Calculated properties

crystal; symmetry; system; theory; remark; result
In2HfC; P63/mmc, #194; -; BEEF-vdW; -; E_form 0.79 eV atom⁻¹
Sr2Ir; I4/mcm, #140; -; HSE12s+SOC; -; mean atomic volume 30.2 A^3/atom
BaIn2O4; R-3m, #166; -; MACE-MPA-0+D3(BJ) (machine-learned potential); -; "stiffness matrix element C44 28.65 GPa; ν_VRH 0.394"
La2Ru3Pd4; Fmmm, #69; -; GGA-PBEsol; -; mean atomic volume 17.8 A^3/atom
Mn5Ni; P-62m, #189; -; SevenNet-l3i5 (machine-learned potential); -; bulk elastic modulus 352 GPa
Rb3PoF; Pm-3m, #221; -; GGA-PBEsol; -; bulk elastic modulus 19 GPa
Hf4Zr2FeAs2; Amm2; -; r²SCAN; -; "length of lattice vector a 3.499 Å; unit-cell parameter b 12.95 Å; unit-cell edge length c 7.493 Å; D_calc 10.78 g/cm³; avg. NN distance rNN 2.719 Å; min. Zr–1NN distance 2.555 Å"
Al7PSb6; I-4m2, #119; -; r²SCAN; -; bulk elastic modulus 59 GPa
Cu5Zn2Ga; I4/mmm, #139; ε_[110] = +1.2%, uniaxial; r²SCAN; -; "length of lattice vector a 3.822 Å; unit-cell edge length c 13.51 Å; D_calc 8.722 g/cm³; avg. NN distance rNN 2.538 Å; min. Zn–1NN distance 2.538 Å; largest Zn–ligand distance in the first coordination shell 2.709 Å"
MoMnFeZn; F-43m, #216; under biaxial strain of -3% in the (001) plane; CHGNet 0.3.0 (machine-learned potential); -; mean atomic volume 12.9 A^3/atom
Ba2SbGeAs; P21/m, #11; -; PET-OMat-S (machine-learned potential); -; "G_VRH 11.15 GPa; E_Hill 29.13 GPa; ν_VRH 0.306; longitudinal acoustic velocity (polycrystalline average) 2.793 km/s; isotropic aggregate VS 1.477 km/s; Debye characteristic temperature from elastic data 149.8 K"
Li2SnGeS4; Cm, #8; biaxially strained by -1.5% in the (100) plane, cell otherwise fixed; r²SCAN; doubtful; hole effective mass (harmonic mean over directions) 0.653 m_e